Relaxed structures from a DFT study of Al on Si's site near the interface of SiO2 on the polar faces of 4H-SiC

They can include metastable forms and reference structures, such as a clean host or a free molecule. Learned potentials proposed many of the starting structures, and made any amorphous part.

A periodic cell (AlC91H8O63Si119, net moment 1 μB), relaxed in r2SCAN:
282
Lattice="11.0972 0 0 -0.4268 11.089 0 -0.8096 0.6209 25.9901" pbc="T T T"
C 4.057 4.634 0.5
C 4.928 1.632 0.64
C 3.168 7.625 0.624
C 7.956 1.04 0.729
C 0.967 5.3 0.721
C 6.154 6.862 0.695
C 8.272 9.026 0.695
C 10.846 0.11 0.756
C 1.881 2.381 0.752
C 10.008 3.05 0.778
C 7.028 3.888 0.772
C 9.179 6.066 0.808
C 0.179 8.288 0.796
C 5.3 9.814 0.776
C 2.313 10.559 0.75
Si 3.622 2.896 1.226
Si 2.75 5.852 1.163
Si 6.591 2.173 1.341
Si 5.734 5.129 1.288
Si 7.849 7.32 1.345
Si 4.874 8.084 1.327
Si 1.891 8.817 1.336
Si 7.029 10.32 1.262
Si 1.455 0.66 1.371
Si 0.6 3.578 1.375
Si 8.733 4.316 1.383
Si -0.23 6.584 1.428
Si 9.978 9.498 1.37
Si 4.029 11.041 1.354
Si 9.629 1.363 1.487
C 2.745 5.841 3.12
C 6.588 2.149 3.229
C 3.614 2.896 3.156
C 5.723 5.11 3.189
C 7.87 7.318 3.229
C 4.873 8.07 3.212
C 1.899 8.804 3.226
C 7.029 10.31 3.185
C 4.029 11.034 3.235
C 1.463 0.667 3.253
C 9.596 1.386 3.323
C 0.613 3.607 3.255
C 8.73 4.355 3.257
C -0.227 6.57 3.282
C 9.994 9.52 3.253
Si 5.304 3.385 3.836
Si 2.335 4.123 3.814
Si 7.432 5.593 3.848
Si 4.443 6.339 3.818
Si 1.491 7.07 3.845
Si 6.586 8.57 3.831
Si 6.165 0.427 3.855
Si 3.179 1.176 3.85
Si 0.204 1.893 3.914
Si 8.292 2.631 3.883
Si 10.439 4.842 3.885
Si 9.576 7.803 3.882
Si 3.601 9.305 3.859
Si 0.613 10.025 3.874
Si 8.72 10.749 3.892
C 6.163 0.415 5.75
C 5.306 3.379 5.739
C 2.336 4.122 5.729
C 7.435 5.595 5.742
C 4.447 6.342 5.723
C 1.487 7.072 5.742
C 6.583 8.564 5.732
C 3.178 1.17 5.755
C 0.194 1.895 5.79
C 8.29 2.63 5.766
C 10.436 4.848 5.766
C 9.578 7.806 5.766
C 3.601 9.302 5.755
C 0.614 10.028 5.77
C 8.717 10.754 5.776
Si 1.475 0.666 6.401
Si 9.573 1.395 6.384
Si 6.578 2.135 6.374
Si 3.606 2.89 6.383
Si 0.632 3.627 6.378
Si 8.72 4.36 6.368
Si 5.722 5.11 6.357
Si 2.755 5.842 6.377
Si -0.223 6.578 6.367
Si 7.857 7.327 6.361
Si 4.878 8.066 6.37
Si 1.9 8.797 6.386
Si 10.003 9.531 6.398
Si 7.008 10.276 6.395
Si 4.031 11.024 6.388
C 8.723 4.357 8.248
C 5.719 5.112 8.242
C -0.219 6.582 8.245
C 7.854 7.333 8.238
C 1.472 0.669 8.292
C 9.571 1.392 8.259
C 6.574 2.126 8.258
C 3.606 2.884 8.283
C 0.636 3.627 8.26
C 2.751 5.84 8.275
C 4.879 8.064 8.266
C 1.899 8.797 8.276
C 10.003 9.536 8.284
C 7.007 10.279 8.287
C 4.029 11.019 8.287
Si 6.982 3.857 8.836
Si 9.155 6.116 8.825
Si 7.867 0.917 8.92
Si 4.875 1.65 8.94
Si 1.903 2.399 8.926
Si 10.029 3.108 8.852
Si 4.026 4.607 8.916
Si 1.046 5.346 8.911
Si 6.156 6.832 8.894
Si 3.179 7.564 8.915
Si 0.191 8.301 8.903
Si 8.288 9.047 8.913
Si 5.303 9.783 8.931
Si 2.325 10.521 8.918
Si -0.67 11.265 8.913
C 10.045 3.093 10.724
C 6.975 3.849 10.688
C 9.157 6.118 10.674
C 7.872 0.925 10.823
C 1.9 2.407 10.834
C 4.029 4.607 10.824
C 1.043 5.34 10.82
C 6.157 6.83 10.791
C 3.178 7.564 10.813
C 0.183 8.294 10.794
C 8.286 9.044 10.81
C 5.304 9.782 10.834
C 2.32 10.522 10.807
C -0.675 11.274 10.805
C 4.873 1.649 10.87
Si 8.712 4.365 11.1
Si 1.465 0.672 11.42
Si 5.76 5.096 11.393
Si -0.265 6.561 11.407
Si 7.868 7.303 11.412
Si 1.887 8.796 11.425
Si 10.002 9.54 11.412
Si 9.576 1.42 11.469
Si 6.6 2.162 11.456
Si 3.595 2.899 11.507
Si 0.6 3.622 11.468
Si 2.755 5.843 11.459
Si 4.883 8.059 11.485
Si 7.012 10.283 11.476
Si 4.017 10.994 11.488
C 8.764 4.3 12.827
C 1.475 0.672 13.276
C 5.813 5.071 13.271
C -0.277 6.52 13.308
C 7.969 7.187 13.283
C 1.86 8.792 13.3
C 10.011 9.554 13.276
C 7.036 10.338 13.337
C 9.594 1.449 13.443
C 6.614 2.182 13.386
C 0.567 3.617 13.42
C 2.769 5.836 13.361
C 4.84 8.021 13.378
C 4.017 10.973 13.406
C 3.58 2.914 13.469
Si 7.629 5.423 13.815
Si 8.35 2.858 13.898
Si 10.199 4.787 13.866
Si 4.533 6.299 13.922
Si 1.423 7.067 13.91
Si 9.604 7.814 13.884
Si 0.607 10.043 13.903
Si 6.172 0.43 13.971
Si 3.164 1.139 13.974
Si 0.226 1.869 14.01
Si 5.342 3.41 13.972
Si 3.544 9.202 14.032
Si 8.717 10.777 13.959
Si 2.243 4.187 14.057
Al 6.62 8.531 14.098
C 8.708 4.396 15.146
H 1.266 7.136 15.357
O 9.604 7.96 15.509
O 0.676 10.212 15.548
O 6.048 0.461 15.587
O 2.961 1.027 15.607
O 5.515 3.624 15.601
O 4.784 6.156 15.552
O 8.777 10.528 15.589
O 0.436 1.661 15.67
O 1.992 4.478 15.673
O 3.324 8.94 15.655
O 7.066 8.536 15.791
Si 1.537 0.543 16.239
H 8.677 4.446 16.232
Si 8.552 9.018 16.2
Si 5.187 4.913 16.527
Si 6.227 0.778 17.147
H 10.401 1.742 17.101
Si 2.404 5.131 17.111
O 2.46 6.747 17.108
Si 3.094 8.247 17.12
O 7.457 1.814 17.309
O 3.884 4.56 17.418
O 4.893 1.492 17.748
O 6.281 5.279 17.652
O 4.563 8.195 17.781
O 8.913 9 17.76
O 1.233 11.502 17.84
O 6.091 10.446 17.873
O 10.02 1.536 17.966
O 2.098 9.1 18.072
O 1.505 4.58 18.338
Si 8.612 2.17 18.385
O 8.739 3.792 18.513
Si 5.616 9.082 18.614
O 8.987 6.496 18.701
Si 8.451 8.012 18.947
O 6.836 8.1 19.003
Si 1.492 10.32 18.95
Si 4.568 2.229 19.159
O 3.003 2.605 19.302
Si 5.896 5.055 19.253
O 5.492 3.503 19.439
Si 8.721 5.095 19.481
Si 1.888 3.706 19.665
H 4.85 5.962 19.716
O 0.085 10.019 19.674
O 8.156 1.475 19.777
O 4.893 9.551 19.974
O 7.244 5.254 20.128
O 0.534 2.999 20.207
O 2.534 10.661 20.165
O 4.992 1.162 20.289
O 9.069 8.576 20.321
O 9.81 4.877 20.648
Si 4.089 10.758 20.66
Si -0.993 9.702 20.836
O 2.435 4.665 20.884
Si 8.67 1.178 21.276
Si -0.512 3.61 21.299
O 9.256 10.999 21.306
O 9.524 2.485 21.733
O 1.05 6.714 21.757
O -0.218 9.053 22.105
O 7.355 0.94 22.214
Si 1.65 5.263 22.178
O 4.536 10.661 22.217
O 0.411 4.231 22.503
Si 0.193 7.65 22.765
Si 5.627 11.525 23.064
O 9.962 6.806 23.202
O 2.532 5.524 23.51
O 5.215 1.569 23.824
O 8.828 4.464 24.095
O 1.139 7.912 24.06
O 4.104 3.702 24.219
O 9.762 2.034 24.315
O 5.082 5.99 24.31
O 3.934 8.182 24.267
O 6.675 8.249 24.275
O 2.385 10.115 24.329
O 8.708 10.375 24.329
O 6.162 10.659 24.308
O -0.003 11.241 24.328
O 2.618 1.584 24.362
Si 9.587 5.881 24.466
Si 3.678 5.179 24.604
Si 4.072 2.205 24.744
Si 5.32 7.514 24.817
Si 2.44 8.561 24.766
Si 7.314 9.672 24.832
Si 1.496 11.319 24.897
Si 9.629 11.627 24.882
Si 8.793 3.125 25.04
O 7.439 2.144 25.32
O -0.098 5.662 25.282
O 8.545 6.767 25.35
H 0.989 3.013 25.646
H 6.25 4.497 25.667
H -0.651 8.862 25.691
H 4.458 10.446 25.673

A periodic cell (AlC91H8O63Si119, charge -1), relaxed in r2SCAN:
282
Lattice="11.0972 0 0 -0.4268 11.089 0 -0.8096 0.6209 25.9901" pbc="T T T"
C 4.056 4.626 0.5
C 4.928 1.624 0.64
C 3.166 7.616 0.625
C 7.955 1.032 0.73
C 0.966 5.292 0.722
C 6.152 6.854 0.696
C 8.27 9.019 0.695
C 10.845 0.102 0.757
C 1.88 2.372 0.752
C 10.008 3.042 0.778
C 7.027 3.88 0.772
C 9.177 6.057 0.808
C 0.177 8.279 0.796
C 5.298 9.806 0.776
C 2.312 10.55 0.751
Si 3.62 2.888 1.23
Si 2.748 5.843 1.168
Si 6.59 2.165 1.345
Si 5.732 5.12 1.292
Si 7.848 7.312 1.348
Si 4.872 8.076 1.331
Si 1.89 8.809 1.34
Si 7.027 10.312 1.267
Si 1.454 0.651 1.375
Si 0.6 3.569 1.379
Si 8.731 4.308 1.386
Si -0.231 6.576 1.431
Si 9.977 9.49 1.373
Si 4.028 11.033 1.357
Si 9.627 1.355 1.49
C 2.744 5.833 3.12
C 6.588 2.141 3.229
C 3.614 2.888 3.156
C 5.722 5.102 3.189
C 7.869 7.309 3.228
C 4.872 8.062 3.212
C 1.898 8.795 3.226
C 7.027 10.302 3.185
C 4.028 11.026 3.235
C 1.462 0.658 3.253
C 9.596 1.377 3.322
C 0.612 3.598 3.255
C 8.729 4.346 3.256
C -0.228 6.562 3.282
C 9.993 9.511 3.252
Si 5.303 3.377 3.841
Si 2.334 4.115 3.819
Si 4.442 6.331 3.823
Si 1.49 7.062 3.849
Si 6.585 8.561 3.837
Si 6.164 0.418 3.86
Si 3.178 1.168 3.855
Si 0.204 1.885 3.917
Si 8.292 2.622 3.888
Si 10.439 4.834 3.889
Si 7.432 5.585 3.854
Si 9.575 7.794 3.887
Si 3.6 9.297 3.865
Si 0.611 10.016 3.879
Si 8.719 10.741 3.897
C 6.163 0.407 5.75
C 5.306 3.371 5.738
C 2.336 4.115 5.727
C 7.435 5.586 5.742
C 4.447 6.334 5.724
C 1.486 7.063 5.741
C 6.583 8.556 5.733
C 3.177 1.162 5.755
C 0.194 1.887 5.788
C 8.29 2.621 5.764
C 10.436 4.839 5.764
C 9.577 7.797 5.766
C 3.6 9.294 5.756
C 0.613 10.019 5.769
C 8.716 10.744 5.774
Si 1.474 0.658 6.406
Si 9.572 1.385 6.389
Si 6.579 2.128 6.38
Si 3.606 2.883 6.388
Si 0.633 3.618 6.382
Si 8.721 4.351 6.375
Si 5.723 5.102 6.365
Si 2.755 5.834 6.383
Si -0.224 6.568 6.374
Si 7.857 7.318 6.37
Si 4.878 8.057 6.378
Si 1.899 8.789 6.392
Si 10.002 9.521 6.404
Si 7.008 10.267 6.402
Si 4.03 11.015 6.395
C 8.724 4.348 8.245
C 5.719 5.105 8.243
C -0.22 6.573 8.244
C 7.854 7.324 8.24
C 1.471 0.661 8.29
C 9.57 1.382 8.255
C 6.574 2.119 8.257
C 3.606 2.877 8.282
C 0.637 3.619 8.255
C 2.751 5.832 8.274
C 4.878 8.056 8.267
C 1.897 8.789 8.275
C 10.001 9.526 8.283
C 7.007 10.271 8.288
C 4.027 11.012 8.286
Si 6.985 3.851 8.843
Si 9.154 6.106 8.837
Si 7.867 0.91 8.925
Si 4.876 1.643 8.945
Si 1.902 2.392 8.93
Si 10.032 3.097 8.855
Si 4.027 4.601 8.923
Si 1.044 5.338 8.915
Si 6.157 6.826 8.906
Si 3.178 7.557 8.922
Si 0.188 8.292 8.909
Si 8.285 9.037 8.924
Si 5.303 9.775 8.938
Si 2.324 10.514 8.923
Si -0.673 11.257 8.917
C 10.046 3.084 10.71
C 6.977 3.844 10.688
C 9.154 6.109 10.677
C 7.871 0.918 10.822
C 1.9 2.399 10.832
C 4.03 4.601 10.824
C 1.042 5.332 10.819
C 6.157 6.826 10.796
C 3.176 7.558 10.813
C 0.18 8.286 10.793
C 8.282 9.036 10.813
C 5.301 9.776 10.835
C 2.317 10.515 10.806
C -0.677 11.264 10.803
C 4.873 1.643 10.868
Si 8.727 4.346 11.111
Si 1.462 0.664 11.42
Si 5.764 5.091 11.401
Si -0.269 6.55 11.412
Si 7.875 7.288 11.438
Si 1.882 8.787 11.428
Si 9.997 9.532 11.415
Si 9.577 1.417 11.466
Si 6.601 2.159 11.458
Si 3.594 2.893 11.506
Si 0.596 3.612 11.464
Si 2.753 5.835 11.46
Si 4.882 8.052 11.495
Si 7.011 10.277 11.485
Si 4.016 10.988 11.49
C 8.739 4.311 12.831
C 1.467 0.667 13.276
C 5.806 5.079 13.276
C -0.28 6.519 13.31
C 7.938 7.212 13.3
C 1.848 8.79 13.3
C 9.998 9.549 13.275
C 7.021 10.342 13.34
C 9.586 1.445 13.439
C 6.607 2.186 13.384
C 0.56 3.613 13.416
C 2.766 5.834 13.36
C 4.826 8.028 13.384
C 4.009 10.973 13.405
C 3.575 2.911 13.466
Si 7.644 5.43 13.798
Si 8.352 2.864 13.889
Si 10.19 4.781 13.858
Si 4.532 6.301 13.915
Si 1.415 7.057 13.901
Si 9.584 7.795 13.87
Si 0.593 10.032 13.896
Si 8.708 10.772 13.947
Si 6.171 0.431 13.959
Si 3.159 1.135 13.967
Si 0.216 1.865 13.999
Si 5.341 3.415 13.962
Si 2.238 4.182 14.045
Si 3.536 9.195 14.02
Al 6.631 8.51 14.083
C 8.717 4.388 15.153
H 1.271 7.127 15.35
O 9.591 7.96 15.501
O 0.67 10.207 15.545
O 6.036 0.473 15.582
O 2.954 1.026 15.603
O 5.5 3.617 15.599
O 4.766 6.155 15.555
O 8.774 10.532 15.583
O 0.425 1.656 15.666
O 1.997 4.469 15.67
O 3.312 8.944 15.653
O 7.043 8.558 15.803
Si 1.528 0.54 16.225
H 8.7 4.433 16.239
Si 8.539 9.018 16.183
Si 5.18 4.911 16.516
Si 6.214 0.786 17.135
H 10.382 1.721 17.074
Si 2.405 5.128 17.1
O 2.454 6.744 17.115
Si 3.086 8.245 17.108
O 7.442 1.822 17.317
O 3.884 4.561 17.426
O 6.276 5.272 17.648
O 4.881 1.5 17.747
O 8.911 9.004 17.749
O 4.551 8.197 17.782
O 1.226 11.499 17.831
O 6.075 10.459 17.877
O 10.014 1.544 17.953
O 2.09 9.092 18.073
O 1.503 4.579 18.333
Si 8.606 2.171 18.379
O 8.734 3.79 18.531
Si 5.61 9.086 18.601
O 8.982 6.499 18.706
Si 8.446 8.02 18.932
Si 1.49 10.32 18.937
O 6.832 8.107 18.996
Si 4.56 2.233 19.156
Si 5.884 5.058 19.243
O 2.993 2.6 19.311
O 5.479 3.508 19.451
Si 8.707 5.1 19.483
Si 1.881 3.707 19.657
H 4.841 5.968 19.708
O 0.086 10.024 19.677
O 8.161 1.469 19.775
O 4.896 9.549 19.972
O 7.229 5.26 20.126
O 0.522 3.008 20.204
O 2.533 10.662 20.155
O 4.989 1.164 20.286
O 9.062 8.582 20.311
Si 4.088 10.757 20.649
O 9.793 4.885 20.659
Si -0.997 9.701 20.829
O 2.428 4.662 20.883
Si 8.67 1.177 21.272
Si -0.524 3.615 21.296
O 9.258 10.999 21.313
O 9.519 2.486 21.735
O 1.048 6.711 21.759
O -0.227 9.046 22.102
O 7.354 0.938 22.212
Si 1.645 5.258 22.176
O 4.531 10.662 22.211
O 0.404 4.23 22.503
Si 0.188 7.646 22.764
Si 5.624 11.521 23.058
O 9.96 6.8 23.204
O 2.528 5.516 23.511
O 5.215 1.564 23.826
O 8.829 4.455 24.095
O 1.135 7.909 24.059
O 4.099 3.694 24.219
O 9.763 2.027 24.316
O 5.078 5.982 24.309
O 3.931 8.173 24.267
O 6.671 8.241 24.276
O 2.384 10.108 24.331
O 8.705 10.369 24.329
O 6.159 10.65 24.299
O -0.004 11.232 24.329
O 2.617 1.575 24.362
Si 9.586 5.873 24.467
Si 3.674 5.171 24.606
Si 4.071 2.197 24.746
Si 5.316 7.505 24.82
Si 2.437 8.553 24.768
Si 7.31 9.666 24.832
Si 1.495 11.311 24.9
Si 9.628 11.619 24.884
Si 8.794 3.117 25.042
O 7.44 2.136 25.32
O -0.099 5.657 25.281
O 8.541 6.757 25.349
H 0.989 3.004 25.647
H 6.249 4.488 25.667
H -0.652 8.854 25.691
H 4.457 10.438 25.673

A periodic cell (AlC91H8O63Si119, charge +1), relaxed in r2SCAN:
282
Lattice="11.0972 0 0 -0.4268 11.089 0 -0.8096 0.6209 25.9901" pbc="T T T"
C 4.061 4.636 0.498
C 4.932 1.635 0.638
C 3.173 7.627 0.622
C 7.961 1.043 0.724
C 1.885 2.384 0.75
C 0.97 5.3 0.714
C 6.16 6.864 0.693
C 8.278 9.029 0.694
C 2.318 10.562 0.748
C 10.851 0.113 0.754
C 10.012 3.051 0.776
C 7.031 3.89 0.769
C 9.185 6.066 0.801
C 0.184 8.291 0.794
C 5.304 9.817 0.774
Si 3.625 2.9 1.222
Si 2.754 5.857 1.159
Si 6.592 2.176 1.337
Si 5.736 5.132 1.284
Si 7.852 7.326 1.343
Si 4.878 8.087 1.323
Si 1.897 8.822 1.332
Si 7.032 10.324 1.257
Si 1.459 0.662 1.367
Si 0.602 3.579 1.373
Si 8.736 4.317 1.379
Si -0.225 6.591 1.426
Si 9.982 9.503 1.367
Si 4.032 11.045 1.35
Si 9.633 1.366 1.484
C 2.749 5.843 3.118
C 6.594 2.151 3.227
C 3.619 2.898 3.155
C 5.728 5.111 3.188
C 7.876 7.319 3.227
C 4.878 8.072 3.21
C 1.904 8.806 3.224
C 7.034 10.312 3.183
C 4.034 11.036 3.233
C 1.468 0.669 3.252
C 9.601 1.388 3.323
C 0.618 3.609 3.254
C 8.735 4.357 3.255
C -0.222 6.572 3.28
C 10 9.522 3.252
Si 3.183 1.179 3.848
Si 5.307 3.388 3.833
Si 2.339 4.126 3.812
Si 7.436 5.595 3.846
Si 4.447 6.342 3.815
Si 1.497 7.075 3.843
Si 6.59 8.573 3.828
Si 6.169 0.429 3.853
Si 0.209 1.896 3.912
Si 8.296 2.633 3.881
Si 10.443 4.845 3.882
Si 9.58 7.807 3.881
Si 3.605 9.308 3.857
Si 0.618 10.028 3.872
Si 8.724 10.752 3.89
C 6.169 0.416 5.749
C 5.311 3.38 5.737
C 2.342 4.124 5.729
C 7.44 5.596 5.741
C 4.452 6.343 5.722
C 1.493 7.073 5.741
C 6.589 8.566 5.731
C 3.183 1.171 5.755
C 0.2 1.896 5.79
C 8.295 2.631 5.765
C 10.442 4.849 5.764
C 9.584 7.808 5.766
C 3.607 9.303 5.754
C 0.62 10.03 5.77
C 8.723 10.755 5.776
Si 1.482 0.667 6.399
Si 9.579 1.396 6.382
Si 6.584 2.136 6.373
Si 3.611 2.89 6.381
Si 0.637 3.628 6.376
Si 8.726 4.361 6.365
Si 5.728 5.11 6.355
Si 2.761 5.842 6.375
Si -0.217 6.579 6.365
Si 7.864 7.328 6.359
Si 4.884 8.066 6.368
Si 1.907 8.798 6.384
Si 10.01 9.532 6.396
Si 7.015 10.277 6.394
Si 4.036 11.024 6.387
C 8.728 4.358 8.247
C 5.724 5.113 8.241
C -0.213 6.583 8.245
C 7.859 7.335 8.237
C 1.478 0.67 8.292
C 9.576 1.393 8.26
C 6.578 2.127 8.258
C 3.611 2.885 8.283
C 0.642 3.628 8.262
C 2.757 5.841 8.274
C 4.885 8.065 8.265
C 1.905 8.799 8.276
C 10.008 9.537 8.284
C 7.013 10.28 8.288
C 4.034 11.02 8.287
Si 6.988 3.857 8.835
Si 9.162 6.117 8.825
Si 7.874 0.917 8.921
Si 4.881 1.649 8.942
Si 1.91 2.399 8.928
Si 10.036 3.109 8.854
Si 4.032 4.607 8.917
Si 1.053 5.347 8.912
Si 6.162 6.832 8.894
Si 3.186 7.564 8.916
Si 0.198 8.302 8.904
Si 8.295 9.047 8.914
Si 5.309 9.783 8.932
Si 2.332 10.522 8.918
Si -0.662 11.266 8.914
C 10.052 3.093 10.727
C 6.978 3.85 10.687
C 9.162 6.119 10.674
C 7.878 0.927 10.825
C 1.905 2.41 10.835
C 4.033 4.609 10.825
C 1.048 5.341 10.821
C 6.162 6.831 10.79
C 3.183 7.565 10.813
C 0.189 8.295 10.794
C 8.291 9.046 10.81
C 5.309 9.784 10.835
C 2.325 10.524 10.807
C -0.67 11.277 10.806
C 4.877 1.651 10.871
Si 8.711 4.37 11.103
Si 1.47 0.676 11.424
Si 5.762 5.099 11.397
Si -0.262 6.564 11.412
Si 7.871 7.307 11.419
Si 1.891 8.801 11.43
Si 10.006 9.545 11.416
Si 9.58 1.423 11.477
Si 6.603 2.164 11.461
Si 3.599 2.903 11.513
Si 0.604 3.625 11.476
Si 2.758 5.847 11.464
Si 4.887 8.063 11.489
Si 7.015 10.287 11.48
Si 4.021 10.997 11.493
C 8.774 4.295 12.828
C 1.482 0.673 13.278
C 5.822 5.068 13.271
C -0.272 6.519 13.31
C 7.975 7.187 13.284
C 1.867 8.792 13.302
C 10.019 9.553 13.278
C 7.043 10.339 13.338
C 9.602 1.449 13.446
C 6.621 2.181 13.389
C 0.574 3.618 13.421
C 2.774 5.836 13.364
C 4.848 8.02 13.379
C 4.023 10.972 13.408
C 3.587 2.914 13.473
Si 7.635 5.425 13.824
Si 8.353 2.861 13.907
Si 10.203 4.789 13.874
Si 4.538 6.3 13.93
Si 1.427 7.07 13.919
Si 9.606 7.817 13.892
Si 0.613 10.047 13.912
Si 6.175 0.43 13.982
Si 3.169 1.141 13.983
Si 0.232 1.871 14.02
Si 5.346 3.411 13.981
Si 3.549 9.204 14.043
Si 8.722 10.779 13.969
Si 2.247 4.19 14.067
Al 6.624 8.532 14.108
C 8.711 4.401 15.152
H 1.268 7.139 15.366
O 9.609 7.963 15.513
O 6.052 0.46 15.593
O 2.967 1.026 15.611
O 5.525 3.628 15.605
O 4.796 6.157 15.554
O 0.682 10.216 15.552
O 8.784 10.528 15.594
O 0.446 1.664 15.673
O 1.99 4.484 15.677
O 3.328 8.937 15.658
O 7.073 8.538 15.795
H 8.681 4.45 16.238
Si 8.557 9.019 16.212
Si 1.544 0.546 16.251
Si 5.193 4.915 16.538
H 10.413 1.758 17.118
Si 2.406 5.132 17.12
O 2.465 6.748 17.107
Si 3.099 8.247 17.131
Si 6.236 0.777 17.157
O 7.47 1.811 17.305
O 3.886 4.559 17.415
O 6.286 5.282 17.659
O 4.902 1.492 17.753
O 4.57 8.195 17.782
O 8.918 9.001 17.768
O 1.238 11.505 17.847
O 6.101 10.442 17.875
O 10.027 1.535 17.975
O 2.102 9.105 18.074
O 1.508 4.578 18.343
Si 8.617 2.172 18.39
O 8.744 3.795 18.508
Si 5.622 9.081 18.622
O 8.994 6.497 18.701
Si 8.457 8.01 18.957
O 6.842 8.098 19.007
Si 1.496 10.321 18.96
Si 4.575 2.23 19.165
O 3.01 2.606 19.302
Si 5.905 5.055 19.263
O 5.5 3.504 19.44
Si 8.73 5.095 19.481
Si 1.894 3.703 19.671
H 4.858 5.962 19.725
O 0.086 10.019 19.675
O 8.156 1.479 19.78
O 4.896 9.551 19.976
O 7.255 5.253 20.133
O 0.542 2.993 20.214
O 2.537 10.661 20.172
O 4.996 1.161 20.294
O 9.074 8.575 20.329
O 9.823 4.876 20.644
Si 4.092 10.757 20.665
Si -0.991 9.705 20.839
O 2.44 4.666 20.887
Si 8.673 1.181 21.277
Si -0.506 3.608 21.301
O 9.259 11.002 21.308
O 9.527 2.488 21.736
O 1.056 6.718 21.757
O -0.212 9.06 22.108
O 7.361 0.941 22.218
Si 1.652 5.265 22.177
O 4.54 10.659 22.222
O 0.414 4.234 22.506
Si 0.199 7.655 22.761
Si 5.631 11.525 23.063
O 9.966 6.811 23.199
O 2.534 5.528 23.512
O 5.221 1.569 23.829
O 8.828 4.468 24.096
O 1.141 7.914 24.062
O 4.111 3.705 24.22
O 9.766 2.037 24.315
O 5.089 5.991 24.311
O 3.94 8.184 24.266
O 6.685 8.247 24.276
O 2.393 10.119 24.329
O 8.715 10.375 24.329
O 6.165 10.659 24.311
O 0.001 11.242 24.326
O 2.62 1.59 24.361
Si 9.59 5.884 24.457
Si 3.683 5.182 24.598
Si 4.076 2.207 24.738
Si 5.326 7.516 24.811
Si 2.445 8.563 24.759
Si 7.32 9.673 24.826
Si 1.501 11.322 24.891
Si 9.634 11.629 24.876
Si 8.796 3.127 25.034
O 7.443 2.145 25.321
O -0.098 5.669 25.282
O 8.555 6.772 25.352
H 0.993 3.017 25.644
H 6.253 4.498 25.664
H -0.645 8.864 25.689
H 4.462 10.448 25.671
